Ca3Mg11 [Immm] by r2SCAN → ε_2 at 0.5 eV excluding the intraband (Drude) term 119, ε_2 at 0.75 eV excluding the intraband (Drude) term 75, ε_2 at 1 eV excluding the intraband (Drude) term 42, ε_2 at 1.25 eV excluding the intraband (Drude) term 25, ε_2 at 1.5 eV excluding the intraband (Drude) term 17, ε_2 at 2 eV excluding the intraband (Drude) term 10
rhombohedral Rb2PaTe3O12 [R-3m, rhombohedral] by r2SCAN → ε_2 at 0.5 eV excluding the intraband (Drude) term 0.00, ε_2 at 0.75 eV excluding the intraband (Drude) term 0.00, ε_2 at 1 eV excluding the intraband (Drude) term 0.00, ε_2 at 1.25 eV excluding the intraband (Drude) term 0.01, ε_2 at 1.5 eV excluding the intraband (Drude) term 0.05, ε_2 at 2 eV excluding the intraband (Drude) term 0.24
trigonal LiCaPt2Si2 [P-3m1, trigonal] by r2SCAN → ε_2 at 3 eV excluding the intraband (Drude) term 7.1, ε_2 at 5 eV excluding the intraband (Drude) term 5.2
orthorhombic Ag2SeBr5 [Cmcm, orthorhombic] by r2SCAN+rVV10 → ε_2 at 3 eV excluding the intraband (Drude) term 9.1, ε_2 at 5 eV excluding the intraband (Drude) term 2.4
tetragonal Ta2Nb5Al [I4/mmm, tetragonal] by r2SCAN → ε_2 at 0.5 eV excluding the intraband (Drude) term 100, ε_2 at 0.75 eV excluding the intraband (Drude) term 72, ε_2 at 1 eV excluding the intraband (Drude) term 60, ε_2 at 1.25 eV excluding the intraband (Drude) term 49, ε_2 at 1.5 eV excluding the intraband (Drude) term 38, ε_2 at 2 eV excluding the intraband (Drude) term 19
LaAuZnGa2 [I-4m2] by r2SCAN → ε_2 at 0.5 eV excluding the intraband (Drude) term 39, ε_2 at 0.75 eV excluding the intraband (Drude) term 27, ε_2 at 1 eV excluding the intraband (Drude) term 22, ε_2 at 1.25 eV excluding the intraband (Drude) term 20, ε_2 at 1.5 eV excluding the intraband (Drude) term 15, ε_2 at 2 eV excluding the intraband (Drude) term 18
L12 TiPd3 [Pm-3m] by r2SCAN → ε_2 at 3 eV excluding the intraband (Drude) term 33, ε_2 at 5 eV excluding the intraband (Drude) term 6.2
tetragonal MnFe2Co [I4/mmm, tetragonal] by r2SCAN → ε_2 at 3 eV excluding the intraband (Drude) term 24, ε_2 at 5 eV excluding the intraband (Drude) term 7.5
orthorhombic NaSi6 [Cmcm, orthorhombic] by r2SCAN → ε_2 at 3 eV excluding the intraband (Drude) term 15, ε_2 at 5 eV excluding the intraband (Drude) term 13
LaSbOSe2 [P4/nmm] by r2SCAN+rVV10 → ε_2 at 3 eV excluding the intraband (Drude) term 4.1, ε_2 at 5 eV excluding the intraband (Drude) term 4.9
Sc2NiRh [Fm-3m] by r2SCAN → ε_2 at 0.5 eV excluding the intraband (Drude) term 73, ε_2 at 0.75 eV excluding the intraband (Drude) term 23, ε_2 at 1 eV excluding the intraband (Drude) term 12, ε_2 at 1.25 eV excluding the intraband (Drude) term 9.9, ε_2 at 1.5 eV excluding the intraband (Drude) term 9.0, ε_2 at 2 eV excluding the intraband (Drude) term 7.7
orthorhombic Ta4Rh5Ga [Pmmm, orthorhombic] by r2SCAN → ε_2 at 3 eV excluding the intraband (Drude) term 18, ε_2 at 5 eV excluding the intraband (Drude) term 13
monoclinic Mg2Cu4Au3 [C2/m, monoclinic] by r2SCAN → ε_2 at 3 eV excluding the intraband (Drude) term 7.7, ε_2 at 5 eV excluding the intraband (Drude) term 4.1
rhombohedral SrLa2P [R-3m, rhombohedral] by r2SCAN+rVV10 → ε_2 at 0.5 eV excluding the intraband (Drude) term 20, ε_2 at 0.75 eV excluding the intraband (Drude) term 40, ε_2 at 1 eV excluding the intraband (Drude) term 26, ε_2 at 1.25 eV excluding the intraband (Drude) term 17, ε_2 at 1.5 eV excluding the intraband (Drude) term 13, ε_2 at 2 eV excluding the intraband (Drude) term 5.8
rhombohedral La4C2Se [R-3m, rhombohedral] by r2SCAN+rVV10 → ε_2 at 3 eV excluding the intraband (Drude) term 7.6, ε_2 at 5 eV excluding the intraband (Drude) term 6.8
monoclinic La2NiGa3 [Cm, monoclinic] by r2SCAN → ε_2 at 0.5 eV excluding the intraband (Drude) term 38, ε_2 at 0.75 eV excluding the intraband (Drude) term 34, ε_2 at 1 eV excluding the intraband (Drude) term 32, ε_2 at 1.25 eV excluding the intraband (Drude) term 32, ε_2 at 1.5 eV excluding the intraband (Drude) term 26, ε_2 at 2 eV excluding the intraband (Drude) term 23
Y2MgFeC [P4/mmm] by r2SCAN → ε_2 at 3 eV excluding the intraband (Drude) term 11, ε_2 at 5 eV excluding the intraband (Drude) term 5.2
tetragonal Sr2CaPt4Zn3 [P-4m2, tetragonal] by r2SCAN → ε_2 at 0.5 eV excluding the intraband (Drude) term 48, ε_2 at 0.75 eV excluding the intraband (Drude) term 52, ε_2 at 1 eV excluding the intraband (Drude) term 30, ε_2 at 1.25 eV excluding the intraband (Drude) term 22, ε_2 at 1.5 eV excluding the intraband (Drude) term 21, ε_2 at 2 eV excluding the intraband (Drude) term 15
cubic BaNi4Sb12 [Im-3, cubic] by r2SCAN → ε_2 at 3 eV excluding the intraband (Drude) term 21, ε_2 at 5 eV excluding the intraband (Drude) term 6.6
cubic BaPt4Si12 [Im-3, cubic] by r2SCAN → ε_2 at 3 eV excluding the intraband (Drude) term 14, ε_2 at 5 eV excluding the intraband (Drude) term 8.6
orthorhombic La2Au3Sn [Pmm2, orthorhombic] by r2SCAN → ε_2 at 3 eV excluding the intraband (Drude) term 9.3, ε_2 at 5 eV excluding the intraband (Drude) term 7.1
rhombohedral Sr2CaZn9 [R-3m, rhombohedral] by r2SCAN → ε_2 at 3 eV excluding the intraband (Drude) term 7.6, ε_2 at 5 eV excluding the intraband (Drude) term 4.7
Hf2In4Ga [P4/mbm] by r2SCAN → ε_2 at 0.5 eV excluding the intraband (Drude) term 62, ε_2 at 0.75 eV excluding the intraband (Drude) term 40, ε_2 at 1 eV excluding the intraband (Drude) term 43, ε_2 at 1.25 eV excluding the intraband (Drude) term 32, ε_2 at 1.5 eV excluding the intraband (Drude) term 31, ε_2 at 2 eV excluding the intraband (Drude) term 21
tetragonal YSc4Ru5 [P4/mmm, tetragonal] by r2SCAN → ε_2 at 3 eV excluding the intraband (Drude) term 11, ε_2 at 5 eV excluding the intraband (Drude) term 11